- Fe2CrS4 (Imma): r2SCAN meta-GGA mass density 3.97 g/cm³, signed distance to the hull of all other phases (positive above) 8 meV/atom, cohesion energy 4.25 eV per atom, N(E_F) 0.68 per eV per atom
- Lu2MgTiO6 (P21/c): HSE06 hybrid DFT calculated energy gap 5.01 eV
- Hf2TeO6 (Aea2): r2SCAN meta-GGA enthalpy of formation -2.81 eV per atom
- HfSnO3 (R3m): r²SCAN+rVV10 mass density 8.07 g/cm³, signed distance to the hull of all other phases (positive above) 149 meV/atom, cohesion energy 6.50 eV per atom